Calculated properties

Within r2SCAN+rVV10, one Kr atom in amorphous hydrogenated silicon with 10 at.% hydrogen content (simulated as H$_{12}$Si$_{108}$) (at rest in the deepest energy well of a single cell, centered 2.57 Å from the closest atom of the undisturbed matrix, with a closest contact of 2.68 Å between Kr and H) (remark: a learned potential made the glass) is found to have a highest harmonic normal-mode frequency of the gas species with the glass network fixed of 80 1/cm, a 2nd largest harmonic wavenumber of the guest species with the host immobilized of 60 1/cm and a 3rd highest harmonic frequency of the guest (host atoms fixed) of 40 1/cm.

Ni$_3$Si (space group Pm$\bar{3}$m) (L12, pulled along [100], free to relax laterally and in shear) was studied in DFT (r2SCAN) (remark: run without spin, though a magnetic state lies lower at the highest stress), where its volume strain ε$_V$ in tension at ε = 1% equals 0.3 % and its volume strain ε$_V$ in tension at ε = 2.5% equals 0.9 %.

polar orthorhombic (Pca21) HfO$_2$ with Al on 6.25% of the cation sites and H on 3.12% of the anion sites (no applied stress, random alloy modelled by one Hf$_{30}$Al$_2$O$_{62}$H$_2$ SQS, single-domain, axis convention: 1 the longest axis, 3 parallel to P on the fluorite-referenced branch) was studied in DFT (PBEsol) (remark: not checked against measurements), where its elastic stiffness constant C$_{11}$ equals 355 GPa, its elastic stiffness constant C$_{22}$ equals 377 GPa, its elastic stiffness constant C$_{33}$ equals 366 GPa, its elastic stiffness constant C$_{23}$ equals 126 GPa, its elastic stiffness constant C$_{13}$ equals 109 GPa and its elastic stiffness constant C$_{12}$ equals 139 GPa.

the gas-phase protolysis Ru(C2H5)Cp(CO)2 + HBr → RuCpBr(CO)2 + C2H6 was studied in r2SCAN-D4//ωB97X-D3(BJ) (remark: the same calculation in ωB97M-V missed its lab check on transition metals' reaction enthalpies), where its reaction enthalpy ΔH$_r$ (298 K) equals -113.9 kJ/mol.

The magnesium interstitial in AlSb (net charge +2 e) was studied in DFT (r2SCAN), where its on-site IFC of Mg (isotropic) equals 3.7 eV/Å².

Within DFT (PBEsol), Br migration by the interstitial mechanism in ZrSiO4 (space group I41/amd) (path: the lowest for long-range travel along one line, charge +1) (remark: a rival form or path lies close; not checked against measurements) is found to have a lowest principal component of the activation elastic dipole tensor, transition state minus the orientation average of the ground state (positive if the crystal expands) of -6.1 eV, an intermediate principal component of the activation elastic dipole, saddle point minus orientation-averaged ground state (positive if it expands the crystal) of 0.1 eV and a maximum eigenvalue of the elastic dipole difference P$_{saddle}$ − ⟨P$_{gs}$⟩, with ⟨ ⟩ the average over orientations (positive = expansive) of 17.9 eV.

Rh on Mg's site in MgO (space group Fm-3m) (charge 0, spin 1/2, about D4h symmetry, nucleus: O with 5 Mg at 1.98 to 2.09 Å and 1 Rh at 2.28 Å, 2.28 Å from the atom with the most spin, mean of 2 alike) was studied in DD-PBE0 on HSE06 geometries, where its ¹⁷O Fermi contact term equals -78.3 MHz, its electron–nuclear dipolar coupling constant T for ¹⁷O (A∥ = A$_{iso}$ + 2T) equals -14.8 MHz, its ¹⁷O C$_Q$ equals -1.00 MHz and its ∫(ρ↑ − ρ↓) dV over the atom's Voronoi cell equals 0.088 electrons.

a free-standing (111) slab of polar orthorhombic (Pca21) ZrO$_2$ with 6 cation layers (polarization along c, 1×2 surface cell, positive and negative polar surfaces bearing 2 OH⁻ and 2 H⁺ respectively, Al-doped (2 on Zr sites, with 1 O vacancy, per 92 Å² cell), dopants in the surface cation layer on the positive side) was studied in r2SCAN+rVV10 (remark: not checked against measurements; includes a lasting rearrangement of the host; sensitive to the arrangement of H), where its change in vacuum-level offset upon doping (positive-polarization face minus negative-polarization face) equals 0.07 eV.

Within ωB97M-V/SMD//B3LYP-D4 with no outer waters and a literature proton hydration energy, the aqueous half-reaction [CuF$_3$(H$_2$O)$_3$] + e⁻ ⇌ [CuF$_3$(H$_2$O)]⁻ + 2 H$_2$O (remark: this method missed its lab check; the method's mean absolute error on like measurements is 0.49 V) is found to have a standard electrode potential relative to the standard hydrogen electrode (SHE) of 2.66 V.

Within PBEsol on r2SCAN geometries, Be impurity in TiC (space group Fm$\bar{3}$m) (chemical potentials bounded by the elemental phases or spontaneous vacancy formation, competing compounds not considered) (remark: the same calculation in r2SCAN missed its lab check) is found to have an activation energy for C-vacancy-mediated diffusion at equilibrium under Ti-rich conditions, referenced to the most stable site of 2.01 eV and an equilibrium activation energy Q for diffusion via C vacancies in the C-rich limit, measured from its lowest-energy site of 3.04 eV.

monolayer SnSe$_2$ supported by a polar CuBiP$_2$Se$_6$ monolayer (polar layer strained to fit √3×√3 on 1×1 cells rotated by 30°, upon reversing its dipole from pointing away from SnSe$_2$ to pointing toward it) was studied in rev-vdW-DF2 (remark: not checked against measurements; sensitive to the choice of valence shells), where its area-normalised change in total energy equals -0.32 meV Å⁻².

Within hybrid DFT (HSE06), a defect pair of silicon-site beryllium and carbon-site boron in 4H-SiC (space group P6$_3$mc) (4H polytype, charge 0, spin 1/2, on the hexagonal site of Si and the quasi-cubic site of C, about Cs symmetry, nucleus: Si with 4 C at 1.86 to 1.90 Å, 3.68 Å from the atom with the most spin, mean of 2 alike) (remark: this charge is never the stable one; probably depends on the cell's size) is found to have a ∫(ρ↑ − ρ↓) dV over the atom's Voronoi cell of 0.001 electrons, a l = 0 projected spin population in the atom's PAW sphere of -0.001 electrons and an integrated d spin density inside the atomic PAW sphere of 0.003 electrons.

the aqueous cleavage of the Si-P bond of SiH2(OH)-PH2 (a cluster model of phosphorus-doped silicon) by water (helped by H3PO4) (microsolvated by 3 extra waters, 1 mol/L etchant, associative route) was studied in r2SCAN-D4/SMD//B3LYP-D4 (remark: this method missed its lab check; in ωB97M-V/SMD it lies below a neighboring minimum, so is no barrier from that side), where its ΔG‡(TS3) relative to separated reactants (Si–P scission + 4 H transfers, 25 °C) equals 29.0 kJ/mol.

Within PBEsol on HSE06 geometries, a defect pair of an oxygen self-interstitial and lanthanum-site hafnium in A-type La$_2$O$_3$ (charge 0, spin 1/2, about Cs symmetry, nucleus: La with 7 O at 2.37 to 2.71 Å, 2.56 Å from the atom with the most spin, mean of 2 alike) (remark: this charge is never the stable one) is found to have a ∫(ρ↑ − ρ↓) dV over the atom's Voronoi cell of -0.001 electrons.

Within HSE06 on r2SCAN geometries, an O atom (bonded to 3 In and 1 Zn; 3.48 Å from the defect) at interstitial H (charge -1; as a hydroxyl; nearest metals Zn at 2.6 Å, In at 2.7 Å, Ga at 2.8 Å, In at 2.9 Å and In at 2.9 Å) in amorphous In-Ga-Zn oxide (In:Ga:Zn = 5:1:6) (remark: such values missed their lab check; a learned potential made the glass; it may ionize in a larger cell; metals trap two of the electrons, and in HSE06 such forms are almost never as stable as charge +1; the sign means little, as η is near 1) is found to have a ¹⁷O quadrupole coupling constant (C_Q) of 2.00 MHz.

An ordered alloy formed by replacing 1 out of every 16 Cu atoms with Se in Cu (space group Fm$\bar{3}$m) (charge-neutral Cu$_{15}$Se supercell (Im-3m) under uniaxial tensile stress along [110]) was studied in DFT (r2SCAN), where its transverse strain ε_[001] under an applied tensile strain of 8.8% equals -8.3 %, its transverse strain ε_[001] under an applied tensile strain of 9.4% equals -9.0 % and its transverse strain ε_[001] under an applied tensile strain of 10% equals -9.7 %.

Within DFT (PBEsol), the band of the symmetric Si-H stretch of SiH2 bonded to Cl and Ge (one mode per cell) at the reacting site after the step SiH3Cl(g) → SiH2Cl* + H* (at neighbouring atoms of two dimers in one row (bare Si and bare Ge)) on bare silicon (001) surface with a 2×1 reconstruction (lateral cell size 2.4 nm²) (remark: the product may have lower forms) is found to have a harmonic wavenumber of 2140 1/cm.

One impact of a neutral 25 eV Ne atom on structurally rearranged amorphous Si$_3$N$_4$ surface bearing NH$_2$ and NH groups (impacting along the normal, in-plane distances 1.12 Å from N (4.2 Å below the top) and 0.41 Å from Si (5.2 Å below the top), at 0 K, when the force on the projectile peaks) was studied in HSE06 on r2SCAN geometries (remark: not checked against measurements; one trajectory, not a mean; a learned potential made the glass), where its potential energy with respect to the substrate at rest and the projectile at infinite separation equals 10.10 eV.

Within PBEsol ΔSCF on r2SCAN+rVV10 geometries, an O atom (bonded to C and Si; accepting an H bond from O) of intact adsorbed SiPh(OMe)3 on amorphous Al2O3 with 7.2 OH per nm² (coverage 0.45 per nm²) (remark: its lab check passed, but had no case like this; one small patch, and a learned potential made the glass; the surface is metastable, as it has a lower form) is found to have an E$_B$(O 1s) (adsorbate-free surface E$_{vac}$ = 0, calibrated to one experimental line) of 538.28 eV and an O 1s binding energy shift relative to the substrate peak of 2.24 eV.

TiF$_4$ adsorbed on the C$_2$H$_5$-precovered Al-terminated Al$_3$Ti(110) surface (5.7 C$_2$H$_5$/nm²) (simulation cell of 1.4 nm² in the surface plane) was studied in rev-vdW-DF2 (remark: the surface itself rearranges; the layer rearranges into a higher form than its reference, and a lower one may exist; an adsorbed state may be short-lived), where its minimum Ti-Ti bond length between adsorbate and surface equals 2.58 Å, its smallest bond length between Ti of the adsorbate and Al of the surface equals 2.78 Å, its smallest bond length between F of the adsorbate and Al of the surface equals 1.85 Å and its longest Ti-F bond length in the adsorbate equals 1.99 Å.

the TaN/o-Hf$_{0.5}$Zr$_{0.5}$O$_2$/TaN stack in short circuit ((001)-oriented Pca2_1 film, Ta-terminated (111) electrodes) (8 cation planes thick, ordered alloy, rock-salt TaN strained to fit the film, abrupt single-domain model, polarization counted from cubic fluorite, with 1 O added for each outermost cation at its top interface, polarized away from the top interface) was studied in PBEsol on r2SCAN+rVV10 geometries (remark: not checked against measurements; an electrode reconstructed in the reference capacitor; includes any change in the interface's reconstruction), where its formation energy of the O-rich interface from the stoichiometric one, referenced to O$_2$ at 0 K without correction equals -4.79 eV per O added.

Within r2SCAN+rVV10, Si dangling bond with two Si and one O back bonds near the Si(001)/HfO$_2$ interface (0.4 Å into the Si from interface 1, the upper (001) face of Si against HfO2, total charge 0, reaction: Si-H + H2O → Si-OH + H2) (remark: one path at one site in one model; more than one step, with one saddle converged; not checked against measurements) is found to have a reverse reaction barrier of 2.05 eV.

InN (space group P6$_3$mc) (wurtzite, (0001)[1$\bar{1}$00] shear, all other stress components relaxed) was studied in DFT (PBEsol), where its shear force per unit deformed area at 1.4% shear strain equals 0.67 GPa, its shear force per unit deformed area at 3.5% shear strain equals 1.67 GPa, its shear force per unit deformed area at 7% shear strain equals 3.29 GPa, its shear force per unit deformed area at 10.5% shear strain equals 4.80 GPa, its shear force per unit deformed area at 14% shear strain equals 6.14 GPa and its shear force per unit deformed area at 17.5% shear strain equals 7.30 GPa.

an O vacancy occupied by a single H atom in amorphous In-Si-Zn-O (In:Si:Zn = 3:1:2) was studied in HSE06 (relaxed in HSE06) (remark: a learned potential made the glass; not checked against measurements; the RPA puts such levels lower in energy; some of its traps are shallow in r2SCAN, and may ionise in a larger cell; at some sites another trap is over 1 eV lower), where its site-to-site variation (standard deviation) of the +1/-1 defect level equals 0.22 eV and its standard deviation of the (+1/-1) charge transition level over sites, after any downhill hop in each charge state equals 0.20 eV.

WOCl$_4$ on Si-terminated tetragonal WSi$_2$(112) with 3.2 N(CH$_3$)$_2$ nm⁻² preadsorbed (simulation cell of 1.24 nm² in the surface plane) was studied in rev-vdW-DF2 (remark: this method missed its lab check on clean surfaces; an adsorbed state may be short-lived), where its change in E$_{ads}$ with respect to the pristine surface (positive = less strongly bound) equals 0.13 eV.

Interstitial chromium diffusion in anatase TiO$_2$ (space group I4$_1$/amd) (path: the lowest for long-range travel, charge +3) was studied in DFT (r2SCAN) (remark: a rival form or path lies close; the supercell may bias an open shell's anisotropy; not checked against measurements), where its lowest principal component of the activation elastic dipole tensor, transition state minus the orientation average of the ground state (positive if the crystal expands) equals -9.4 eV, its intermediate principal component of the activation elastic dipole, saddle point minus orientation-averaged ground state (positive if it expands the crystal) equals -1.4 eV and its maximum eigenvalue of the elastic dipole difference P$_{saddle}$ − ⟨P$_{gs}$⟩, with ⟨ ⟩ the average over orientations (positive = expansive) equals 4.8 eV.

Within r2SCAN+rVV10, a (0001) slab in vacuum with 7 cation layers cleaved from bulk wurtzite GaN (space group P6_3mc) (2×2 supercell, 3 × (OH⁻ on the +P face, H⁺ on the −P face), 1 Sc_Ga per 35 Å² cell in the outermost −P cation layer) (remark: not checked against measurements) is found to have an effective coordination number averaged over Sc sites of 3.9, an avg. bond length (Sc) of 2.034 Å, a mean QTAIM charge of Sc of 1.89 e and a mean per-bond change in bond vector at large distances from the dopants of 0.00 Å.

Within DFT (r2SCAN), a substitutional sulfur impurity in Ge (lowest-energy structure taken separately for each charge) is found to have a relaxation volume in charge state +1 with the Fermi level at the valence band maximum of 6.4 Å^3, a relaxation volume for q = +1, E$_F$ at the CBM of 13.8 Å^3, a dΔE_f/dε for (001) in-plane biaxial strain (positive in tension), q = +1, ε$_F$ = 0 at the VBM of -37 meV/% and a strain derivative of the defect formation energy under uniaxial tension along [110], charge state +1, Fermi level at the VBM of -18 meV/%.

Within DFT (r2SCAN), Cl diffusion along the coincidence interface of Cu(111) with Al-terminated wurtzite AlN(0001) (13:9 heterointerface supercell, azimuthal angle 13.9°, misfit strain of -2.2% and -2.2% accommodated in AlN) (remark: this method missed its lab check; an idealized interface; may depend on the cell's width) is found to have a diffusion activation energy along [$\bar{1}$01], including any defect formation of 1.86 eV, a diffusion activation energy along [1$\bar{2}$1], including any defect formation of 1.86 eV, an activation energy in the easiest direction minus the bulk value of 0.41 eV and a difference between grain-boundary and bulk activation energies plus segregation energy (lowest-barrier direction) of -1.46 eV.

Within LDA on r2SCAN+rVV10 geometries, a zero-bias MIM junction of FE Hf$_{0.5}$Zr$_{0.5}$O$_2$(111) (Pca2_1) with Ru(0001) on both sides (6 cation planes thick, ordered alloy, hcp Ru strained to fit the film, abrupt single-domain model, polarization counted from cubic fluorite, with Sn in place of all the outermost cations at its top interface, polarized away from the top interface) (remark: not checked against measurements; the film became distorted at an interface) is found to have an out-of-plane internal field E$_{int}$ in the film (positive if parallel to the polarization) of -2.6 MV/cm.

Within r2SCAN+rVV10, a neutral Ge atom on In's site in clean InSb(110) (1.80 nm² cell) is found to have a QTAIM charge of the Ge atom in the top atomic layer of -0.02 e, a net Bader charge on the Ge atom in the second atomic layer of 0.07 e, a Bader charge of the Ge atom in the third atomic layer of 0.10 e, a Bader charge of Ge in layer 4 of 0.12 e and a q$_{Bader}$(Ge), sixth atomic layer of 0.12 e.

Within r2SCAN+rVV10, a gain peak (mostly the antisymmetric C-H stretch of CH3 bonded to C) in the infrared difference spectrum (after less before, reacting groups only, field normal to the surface, 20 cm-1 line width) of the step SiH3(NiPr2) → SiH3* + NiPr2* on bare Mo(110) surface (lateral cell size 1.1 nm²) (remark: not checked against measurements; the product may have lower forms) is found to have an infrared intensity per cell of a single line as high as the gain peak of 15 km/mol.